Computed values

Nb2AsP (C2), Pb substituting for P (site 2 of 2), 1 in 9; r2SCAN meta-GGA; a 4.855 Å; unit-cell edge length b 11.64 Å; cell parameter along the c axis 7.690 Å; ⟨dNN⟩ (dopant site, 6-fold coordination) 2.744 Å; ΔV/V (per-atom volumes) 2.062 %
Mg2TeO5 (C2/c), In substituting for Mg, 25% In; r2SCAN meta-GGA; a 10.59 Å; unit-cell edge length b 5.278 Å; cell parameter along the c axis 7.343 Å; ⟨dNN⟩ (dopant site, 6-fold coordination) 2.192 Å; ΔV/V (per-atom volumes) 7.055 %
Ga3Al3NAs5 (Pm); r2SCAN meta-GGA; a 5.398 Å; unit-cell edge length b 3.852 Å; cell parameter along the c axis 11.71 Å
ZrPdIn2 (P4/mmm, No. 123); r2SCAN meta-GGA; a 3.240 Å; cell parameter along the c axis 7.494 Å; D_calc 9.020 g/cm³; mean NN distance 2.893 Å; average nearest-neighbor distance around Pd (CN = 8) 2.821 Å
Nb2C (P-3m1, No. 164), ruthenium-on-niobium substitution, 1 in 18; r2SCAN meta-GGA; a 3.125 Å; cell parameter along the c axis 4.944 Å; ⟨dNN⟩ (dopant site, 3-fold coordination) 2.152 Å; ΔV/V (per-atom volumes) -1.247 %
KBaCoH6 (F-43m, No. 216); r2SCAN meta-GGA; a 7.811 Å
MgSbTe2Br (C2/m); HSE06 hybrid DFT; a 14.37 Å; unit-cell edge length b 4.123 Å; cell parameter along the c axis 10.89 Å; D_calc 4.959 g/cm³; mean NN distance 2.800 Å; lattice parameter β (conventional cell) 93.05 °
Ti2GeO6 (C2/c, No. 15), gallium-on-germanium substitution, 1 in 4; GGA-PBEsol; a 11.61 Å; unit-cell edge length b 12.34 Å; cell parameter along the c axis 5.921 Å; ⟨dNN⟩ (dopant site, 4-fold coordination) 1.824 Å; ΔV/V (per-atom volumes) 1.552 %
Ga5AlAs5Sb (Pm); r2SCAN meta-GGA; a 7.040 Å; unit-cell edge length b 4.064 Å; cell parameter along the c axis 9.955 Å
PdAl2 (Fm-3m, No. 225), cobalt-on-aluminum substitution, 1 in 16; GGA-PBEsol; a 5.863 Å; ⟨dNN⟩ (dopant site, 4-fold coordination) 2.508 Å; ΔV/V (per-atom volumes) -1.325 %
Fe3Co2Ni7 (Pm, No. 6); GGA-PBEsol; a 4.943 Å; unit-cell edge length b 3.469 Å; cell parameter along the c axis 7.806 Å
LaZnAsN (P63mc, No. 186); r2SCAN meta-GGA; a 4.010 Å; cell parameter along the c axis 11.79 Å
TaSe2 (R-3m, No. 166); r2SCAN+D3(BJ); a 3.479 Å; cell parameter along the c axis 19.22 Å; D_calc 8.381 g/cm³; mean NN distance 2.590 Å; mean interlayer d-spacing 6.406 Å [experiment: a = 3.428, c = 19.1 Å (3R, phase reported at Ta excess x 0.03-0.25), density = 8.593 g/cm³ (CdCl2 type, powder, X-ray density)]
Ti3PtSi4 (Pm, No. 6), tungsten-on-titanium substitution (site 3 of 3), 1 in 12; r2SCAN meta-GGA; a 4.887 Å; unit-cell edge length b 3.715 Å; cell parameter along the c axis 6.474 Å; ⟨dNN⟩ (dopant site, 7-fold coordination) 2.605 Å; ΔV/V (per-atom volumes) -0.263 %
Pt3Al (P4/mbm, No. 127), magnesium-on-aluminum substitution, 1 in 8; r2SCAN meta-GGA; a 5.475 Å; cell parameter along the c axis 7.899 Å; ⟨dNN⟩ (dopant site, 10-fold coordination) 2.720 Å; ΔV/V (per-atom volumes) 0.336 %
LiAgAl2Se4 (I-4); GGA-PBEsol; a 5.878 Å; cell parameter along the c axis 10.87 Å; D_calc 4.287 g/cm³; mean NN distance 2.443 Å; average nearest-neighbor distance around Al (CN = 4) 2.399 Å
CaAg2In5 (Immm), Cu substituting for Ag, 1 in 6; r2SCAN meta-GGA; a 4.340 Å; unit-cell edge length b 8.206 Å; cell parameter along the c axis 10.81 Å; ⟨dNN⟩ (dopant site, 9-fold coordination) 2.919 Å; ΔV/V (per-atom volumes) -1.506 %
ZrNbTi6Si8 (P2/m, No. 10); r2SCAN meta-GGA; a 7.279 Å; unit-cell edge length b 4.332 Å; cell parameter along the c axis 8.452 Å
TaC (I4/mmm, No. 139), phosphorus-on-carbon substitution, under -1.6% of biaxial strain in the (001) plane, 1 in 16; GGA-PBEsol; a 3.092 Å; cell parameter along the c axis 4.520 Å; ⟨dNN⟩ (dopant site, 6-fold coordination) 2.369 Å; ΔV/V (per-atom volumes) 1.283 %
WSnF5 (C2/c, No. 15); r2SCAN meta-GGA; a 8.890 Å; unit-cell edge length b 6.283 Å; cell parameter along the c axis 8.181 Å; D_calc 6.203 g/cm³; mean NN distance 2.060 Å; lattice parameter β (conventional cell) 111.3 °
Ga-III (I4/mmm); r2SCAN meta-GGA; a 2.809 Å; cell parameter along the c axis 4.523 Å; D_calc 6.488 g/cm³; mean NN distance 2.809 Å; separation of the closest pair of atoms 2.809 Å [experiment: Ga (face-centred orthorhombic, Cmce): density = 5.91 g/cm³ (293 K)]
HfZrO4 (I41md, No. 109), antimony-on-hafnium substitution, 1 in 4; HSE06 hybrid DFT; a 7.198 Å; cell parameter along the c axis 10.55 Å; ⟨dNN⟩ (dopant site, 4-fold coordination) 2.108 Å; ΔV/V (per-atom volumes) 2.565 %
TaWS4 (R3m, No. 160), arsenic-on-sulfur substitution (site 4 of 4), 1 in 16; r2SCAN+D3(BJ); a 3.250 Å; cell parameter along the c axis 36.74 Å; ⟨dNN⟩ (dopant site, 3-fold coordination) 2.575 Å; ΔV/V (per-atom volumes) 0.707 %
rutile-type ZrO2 (P42/mnm), F substituting for O, 6.25% F; r2SCAN meta-GGA; a 4.894 Å; cell parameter along the c axis 3.265 Å; ⟨dNN⟩ (dopant site, 3-fold coordination) 2.286 Å; ΔV/V (per-atom volumes) 1.142 %
Ba3Fe2ZnO9 (P-3m1, No. 164); r2SCAN meta-GGA; a 5.584 Å; cell parameter along the c axis 6.864 Å
MnCo2Al (P4/mmm, No. 123), silicon-on-aluminum substitution, 1 in 8; GGA-PBEsol; a 3.947 Å; cell parameter along the c axis 2.845 Å; ⟨dNN⟩ (dopant site, 8-fold coordination) 2.387 Å; ΔV/V (per-atom volumes) -0.428 %
KLaFe2O6 (P4/mmm, No. 123), cobalt-on-iron substitution, 1 in 8; r2SCAN meta-GGA; a 3.831 Å; cell parameter along the c axis 7.647 Å; ⟨dNN⟩ (dopant site, 6-fold coordination) 1.939 Å; ΔV/V (per-atom volumes) -0.747 %
LaPtGe2 (P21/m, No. 11), aluminum-on-germanium substitution (3-fold site), 1 in 16; GGA-PBEsol; a 4.360 Å; unit-cell edge length b 4.409 Å; cell parameter along the c axis 8.887 Å; ⟨dNN⟩ (dopant site, 3-fold coordination) 2.473 Å; ΔV/V (per-atom volumes) 0.214 %
NbWMo2Te8 (P-6m2, No. 187), selenium-on-tellurium substitution (site 1 of 4), 1 in 32; r2SCAN+rVV10; a 3.569 Å; cell parameter along the c axis 28.19 Å; ⟨dNN⟩ (dopant site, 3-fold coordination) 2.557 Å; ΔV/V (per-atom volumes) -0.612 %
GeBi4Se7 (P-3m1, No. 164), lead-on-bismuth substitution (site 2 of 2), 1 in 12; r2SCAN+rVV10; a 4.113 Å; cell parameter along the c axis 22.67 Å; ⟨dNN⟩ (dopant site, 6-fold coordination) 3.022 Å; ΔV/V (per-atom volumes) -0.892 %
CsThS2F (P21/m, No. 11); r2SCAN meta-GGA; a 8.374 Å; unit-cell edge length b 4.221 Å; cell parameter along the c axis 9.441 Å; D_calc 4.678 g/cm³; mean NN distance 2.585 Å; lattice parameter β (conventional cell) 107.6 °
L21 FeCo2Ge, rhenium-on-iron substitution, 1 in 8; GGA-PBEsol; a 5.675 Å; ⟨dNN⟩ (dopant site, 8-fold coordination) 2.513 Å; ΔV/V (per-atom volumes) 1.300 %